DFT results

When Se10O19 (Pmc21) is calculated with r²SCAN+rVV10, the volume is 14.9 Å³/atom.
When Li on Zn's site in Rb2Zn2O3 (P21/m) is calculated with r²SCAN, against HSE06's band edges, the defect's deepest level, from the nearer band edge is 1.28 eV and the defect's acceptor level, above the valence-band top is 1.28 eV.